Formula, System, Theory, Remark, Quadrupole coupling C_Q of ¹⁷O [MHz]
amorphous InGaZnO4 of low density (5.53 g/cm³), "O atom (bonded to 1 In and 2 Ga at 1.85 to 2.19 Å), defect-free, quenched sample 5", HSE06 on r2SCAN geometries, such values missed their lab check; a learned potential made the glass, 5.54